C dangling bond (backed by three Si, a C adatom over a second-layer C) with B in place of the C near the interface of SiO2 on the polar faces of 4H-SiC, in a-SiO2 0.4 Å from interface 1, the Si-face 4H-SiC(0001)/a-SiO2 interface by HISS (remark: one site in one model; the same calculation in HSE06 missed its lab check) -> (+2/0) charge transition level above the VBM of 4H-SiC 0.43 eV